Q: What does HLE17 give for ordered Hf0.5Ti0.5O2 (space group No. 129) (at the lattice parameters of HfZrO4) (remark: doubtful)?
A: The hole eff. mass (directional harmonic avg.) is 0.652 m₀.

Q: What does r²SCAN give for BaCaAl2O5 (space group No. 8) (remark: doubtful)?
A: The hole eff. mass (directional harmonic avg.) is 1.706 m₀.

Task: estimate the r²SCAN result for InAl3B2N6 (space group P3m1) (at 10 GPa).
Answer: hole eff. mass (directional harmonic avg.) 0.977 m₀

Task: estimate the PBEsol result for Ag3GeF7 (space group R3m) (remark: doubtful).
Answer: hole eff. mass (directional harmonic avg.) 2.935 m₀